Computed values

* CuNi2Sc5 (I4/mcm): r2SCAN intraband plasma frequency 1.96 eV, Fermi velocity v_F (rms) 1.77 ×10⁵ m/s, product of resistivity and mean free path 25.1 ×10⁻¹⁶ Ω m², lowest plasma frequency ω_p 1.80 eV, highest plasma frequency ω_p in any direction 2.24 eV, resistivity scaling figure of merit ρλ for the best axis 20.7 ×10⁻¹⁶ Ω m²